GGA-PBEsol predicts that the lutetium molybdenum carbide Lu₂Mo₂C₃ (space group C2/m) (-1.5% equibiaxial strain in (001)) has a reflectance at 589 nm of 47.24 %, a refractive index at 589 nm of 3.389, an extinction coefficient at 589 nm of 2.536, a refractive index at 193 nm of 2.000 and an extinction coefficient at 193 nm of 2.147. HSE gives HgAlInSe₂Te₂ (space group C2) a volume of 31 Å³ per atom. rSCAN gives K2MnF4 (space group I4/mmm) a net moment of 0.7 μB per atom. r²SCAN gives the yttrium indium aluminum nitride YIn₅AlN₇ (space group R3m) a lattice constant a of 3.274 Å, a lattice constant c of 55.79 Å, a density of 7.582 g/cm³, a mean distance to the nearest neighbour of 2.295 Å, a shortest distance from N to its first shell of neighbours of 2.181 Å and a longest distance from N to its first shell of neighbours of 2.353 Å. r²SCAN predicts that FePdAl₂ intermetallic (space group P4/mmm) has a bulk modulus of 185 GPa. HSE06+D3(BJ) gives C₄H₉NO₂Se (space group P1̄) (+1% axial strain along [010] at fixed cross-section) a theoretical band gap of 5.1 eV. HSE gives HgAlSbSe (space group R3m) a mean electron mass of 0.07 electron masses. PET-MAD-S 1.6 (machine-learned potential) gives Mg₃Zn₃S₄Se₂ (space group P3m1) a volume of 22 Å³ per atom. r2SCANh predicts that Sc4C3 (space group I-43d) (-1.6% biaxial strain in the (110) plane) has a theoretical smallest direct gap of 0.962 eV. GGA-PBEsol gives L12 PtNi₃ (applied [110]–[001] shear of +3.6%) a density of states within about 0.2 eV of the Fermi level of 1.634 states/eV per atom, a mean Fermi velocity of 2.487 10⁵ m/s, a spin polarisation near the Fermi level of -60.94 %, a largest spin moment on one atom of 0.678 μB, an energy relative to the unstrained cell of 6.695 meV/atom and a shear stress of 5.141 GPa. optB88-vdW predicts that the palladium selenide Pd₂Se₃ (space group R3̄m) (P = 2 GPa) has a density of states within about 0.2 eV of the Fermi level of 0.533 states/eV per atom. PET-OMat-S (machine-learned potential) gives perovskite KZnF₃ (space group Pm3̄m) (+2.4% (110) biaxial strain, out-of-plane dimension fixed) an energy relative to the unstrained cell of 7.688 meV/atom and a mean in-plane stress, positive in tension of 3.435 GPa. r2SCAN0 predicts that the strontium tungsten oxide Sr₃WO₆ (space group C2/m) (+2% (010) biaxial strain, out-of-plane dimension fixed) has a theoretical band gap of 5.4 eV. HSE12 gives C₁₀H₈As₃O₆Nb (space group C2) a theoretical band gap of 2.7 eV. GGA-PBEsol gives the sodium fluoride NaF₅ (space group I4₁/amd) (P = 10 GPa) a median energy of the optical transitions of 1.358 eV. OFR2 gives the lead ruthenium tantalum oxide Pb₂RuTaO₆ (space group P4/mmm) a density of states within about 0.2 eV of the Fermi level of 0.252 states/eV per atom, a spin polarisation near the Fermi level of -69.85 % and a largest spin moment on one atom of 0.749 μB.